Si₃N₄ on polar Al₀.₂₅Ga₀.₇₅N surfaces, added Se atom (bonded to 2 Si at 2.27 to 2.29 Å and 1 Al at 2.38 Å; 1.4 Å into the amorphous Si3N4 from the interface at the metal face (0001) of Al0.25Ga0.75N) at an N dangling bond (backed by two Si and one Al) with Se in place of the N (charge 0; 1.4 Å into the amorphous Si3N4 from the interface at the metal face (0001) of Al0.25Ga0.75N) in a stack | HSE06 ΔSCF (remark: atoms' shifts narrowly missed their lab check; one small model of the interface) | offset of the Al₀.₂₅Ga₀.₇₅N-VBM-referenced Se 3d binding energy from the vacuum-referenced value for H₂Se vapor -9.98 eV